Simulation summary

Within DFT (PBEsol), TaCrGe [P-62m, #189] is found to have a density of states within about 0.2 eV of the Fermi level of 0.556 states/eV per atom, a shear modulus (Hill average) of 110.0 GPa, a Young's modulus (Hill average) of 284.1 GPa, an elastic constant C11 of 355.5 GPa, an elastic constant C12 of 159.7 GPa and an elastic constant C13 of 176.2 GPa.
Within HSE06 hybrid DFT, a (001)-oriented film of VMo (~12 Å thick ({100} of the parent cubic lattice), outermost Mo replaced by W) is found to have a density of states within about 0.2 eV of the Fermi level of 0.943 states/eV per atom.
Within r2SCAN meta-GGA, the (010) surface of Sc2Pt4AlGe [Amm2, #38] (7.0 Å thick film) is found to have a density of states within about 0.2 eV of the Fermi level of 0.409 states/eV per atom.
Within HSE06 hybrid DFT, the (001) surface of TaPt8 [I4/mmm, #139] (3.9 Å thick film) is found to have a density of states within about 0.2 eV of the Fermi level of 0.554 states/eV per atom.
Within DFT (PBEsol), the (10-10) surface of YPd2Sn [P63/mmc, #194] (7.8 Å thick film) is found to have a density of states within about 0.2 eV of the Fermi level of 0.703 states/eV per atom.
ScHfGe4 [Amm2, #38] was studied in r2SCAN+SOC, where its density of states within about 0.2 eV of the Fermi level equals 0.274 states/eV per atom.
The (110) surface of Zr4PdAu [P4/mmm, #123] (7.0 Å thick film) was studied in DFT (PBEsol), where its density of states within about 0.2 eV of the Fermi level equals 1.595 states/eV per atom.
Within HSE06 hybrid DFT, the (100) surface of Pt5Al [C2/m, #12] (11.5 Å thick film) is found to have a density of states within about 0.2 eV of the Fermi level of 0.541 states/eV per atom.